Simulation summary

Ag8 Au1 Pt2 (space group C2/m) was studied in DFT-r2SCAN, where its principal component of the electric field gradient at the platinum site equals 4.63 ×10²¹ V/m², its asymmetry parameter of the electric field gradient at Pt equals 0.01, its principal component of the electric field gradient at the gold site equals 1.75 ×10²¹ V/m², its asymmetry parameter of the electric field gradient at Au equals 0.47, its absolute value of the nuclear quadrupole coupling constant of gold equals 23.1 MHz and its highest Au NQR frequency equals 12.0 MHz.

Ag1 Ba12 Pd6 (space group Im-3) was studied in DFT-r2SCAN, where its absolute value of the nuclear quadrupole coupling constant of palladium equals 120 MHz, its highest Pd NQR frequency equals 34.2 MHz and its principal component of the electric field gradient at the silver site equals 0.00 ×10²¹ V/m².

La(111) on LiF(001) (rock salt structure) was studied in r²SCAN+rVV10, where its equilibrium interface separation d<sub>eq</sub> equals 3.10 angstrom.

As1 Ba6 N1 (space group C2/m) was studied in r²SCAN+rVV10, where its nearest-neighbour Ba–N distance equals 2.76 angstrom and its nearest-neighbour Ba–As distance equals 3.22 angstrom.

Within r²SCAN + SOC, Ag2MnCr2Se6 (space group C2/m) is found to have a MAE per unit volume of 0.061 MJ/m³ and a magnetocrystalline anisotropy (MCA) of 0.030 meV per magnetic atom.

Ba<sub>i</sub> in barium tetragermanate-type BaSi<sub>4</sub>O<sub>9</sub> (space group P321) (in the growth that favours it most) was studied in r²SCAN with HSE06 band edges (remark: further charges may be stable), where its defect formation energy ΔH<sub>D</sub>,q (q = +2, E<sub>F</sub> = E<sub>V</sub>) equals -3.37 eV, its defect formation energy ΔH<sub>D</sub>,q (q = +1, E<sub>F</sub> = E<sub>V</sub>) equals 1.46 eV and its defect formation energy ΔH<sub>D</sub>,q (q = 0, E<sub>F</sub> = E<sub>V</sub>) equals 7.67 eV.

Within DFT-r2SCAN, Ba2 Rh3 (space group Cmce) is found to have a formation energy relative to the convex hull of 3 meV per atom.

Within r²SCAN with HSE06 band edges, Ba<sub>K</sub> in K<sub>2</sub>AlF<sub>5</sub>·H<sub>2</sub>O (space group Cmcm) (in the growth that favours it most) is found to have a formation energy ΔE<sub>f</sub> with the Fermi level at the center of the bandgap of 0.61 eV.

Va<sub>In</sub><sup>×</sup> in Cu17 In2 (space group R-3m) (In-rich) was studied in DFT-r2SCAN (remark: ends as another defect, in which one Cu atom has moved into the empty site), where its Δμ<sub>tot</sub> equals 0.0 μB.

Within DFT-HSE06, a La<sub>Zr</sub>-La<sub>Zr</sub> pair in ZrSiO<sub>4</sub> (zirconium silicate) (space group I4<sub>1</sub>/amd) (remark: shallow levels aren't counted) is found to have a minimum stable defect charge q of -2 e.

Within r²SCAN with HSE06 band edges, Ti<sub>i</sub> in diamond-cubic germanium (space group Fd-3m) (in the growth that favours it most) is found to have a defect formation energy ΔH<sub>D</sub>,q (q = +3, E<sub>F</sub> = E<sub>V</sub>) of 3.05 eV, a defect formation energy ΔH<sub>D</sub>,q (q = +2, E<sub>F</sub> = E<sub>V</sub>) of 2.68 eV and a defect formation energy ΔH<sub>D</sub>,q (q = +1, E<sub>F</sub> = E<sub>V</sub>) of 2.80 eV.

Al13 La4 (space group C2/m) was studied in DFT-r2SCAN, where its number of interstitial electrons per formula unit equals 0.59.

double perovskite NaPr<sub>2</sub>IrO<sub>6</sub> was studied in DFT-r2SCAN, where its rms vibrational amplitude of Ir in the a direction at 298 K equals 0.060 angstrom, its Ir rms displacement from equilibrium along b, ⟨u_b²⟩^(1/2), at 298 K equals 0.058 angstrom, its root mean square atomic displacement (Ir, ∥ c, 298 K) equals 0.060 angstrom, its rms vibrational amplitude of O in the a direction at 298 K equals 0.089 angstrom, its O rms displacement from equilibrium along b, ⟨u_b²⟩^(1/2), at 298 K equals 0.083 angstrom and its root mean square atomic displacement (O, ∥ c, 298 K) equals 0.090 angstrom.

Within DFT-r2SCAN, Ag1 Au2 Ba8 P1 (space group P2/m) is found to have an asymmetry parameter of the electric field gradient at Ag of 0.25, a principal component of the electric field gradient at the gold site of -7.08 ×10²¹ V/m², an asymmetry parameter of the electric field gradient at Au of 0.80, an absolute value of the nuclear quadrupole coupling constant of gold of 93.6 MHz and a highest Au NQR frequency of 51.5 MHz.

O<sub>P</sub> in pyrite-type platinum diphosphide (space group Pa-3) was studied in DD-RSH-CAM, where its (0/+1) donor level above the valence band equals 0.57 eV, its (0/+1) donor level below the conduction band equals 0.82 eV, its (-1/0) acceptor level above the valence band equals 0.81 eV and its (-1/0) acceptor level below the conduction band equals 0.57 eV.

rhombohedral Bi<sub>2</sub>Te<sub>3</sub>(0001) on a trigonal Si<sub>3</sub>N<sub>4</sub>(10-10) substrate was studied in r²SCAN+rVV10 with HSE06 band edges, where its barrier height for holes going from Bi<sub>2</sub>Te<sub>3</sub> to Si<sub>3</sub>N<sub>4</sub> equals 1.26 eV and its barrier height for electrons going from Si<sub>3</sub>N<sub>4</sub> to Bi<sub>2</sub>Te<sub>3</sub> equals -4.80 eV.

Within r²SCAN + SOC, valence-band holes in Cs1 O8 P2 Sb1 (space group P-3) is found to have a maximum power factor per unit relaxation time (PF/τ) at 900 K of 17 ×10¹⁰ W/(m K² s).

Sb2 V1 Zr5 (space group I4/mcm) was studied in r²SCAN + SOC, where its MAE per unit volume equals 0.075 MJ/m³ and its magnetocrystalline anisotropy (MCA) equals 0.081 meV per magnetic atom.

Within DFT-r2SCAN, Ba2 Ca1 N4 W1 (space group Fddd) is found to have a m<sub>pol</sub> (holes) of 3.0 mₑ.

Se4 Sn3 Sr1 (space group Pm) was studied in r²SCAN + SOC (remark: The undoped crystal's own electrons and holes change the coefficient by 10 μV/K or more up to 10¹⁸ per cm³ at 900 K, and the second set's often at heavier doping and lower temperature too. Those values hang on the gap, and on giving electrons and holes the same relaxation time. r2SCAN usually makes a gap too narrow. HSE06 gives these bands a gap of 0.83 eV), where its equilibrium electron-hole pair density of the undoped crystal at room temperature equals 9.9e+12 per cm³.

Within r²SCAN with HSE06 band edges, Sb<sub>Ge</sub> in Cd1 Ge1 O5 Pt1 (space group C2/c) (in equilibrium with the phases into which the crystal would decompose) (remark: further charges may be stable) is found to have a defect formation energy ΔH<sub>D</sub>,q (q = +1, E<sub>F</sub> = E<sub>V</sub>) of 1.26 eV.

Within r²SCAN+rVV10, BaFeB (space group P4/nmm) is found to have a mean net atomic charge of Ba from Bader analysis of 0.76 e, a mean net atomic charge of Fe from Bader analysis of 0.13 e and a mean net atomic charge of B from Bader analysis of -0.89 e.

Ba2 Bi1 Hg1 P1 (space group P2<sub>1</sub>/m) was studied in r²SCAN+rVV10, where its principal component of the electric field gradient at the mercury site equals 53.0 ×10²¹ V/m², its asymmetry parameter of the electric field gradient at Hg equals 0.56, its absolute value of the nuclear quadrupole coupling constant of mercury equals 496 MHz and its highest Hg NQR frequency equals 260 MHz.

Within DFT-r2SCAN, Ir-193 Mossbauer data on Ga2 Ir1 La1 Pt1 (space group P4/nmm) is found to have a quadrupolar splitting for Ir of 3.62 mm/s, a principal component of the electric field gradient at the iridium site of 23.5 ×10²¹ V/m² and an asymmetry parameter of the electric field gradient at Ir of 0.00.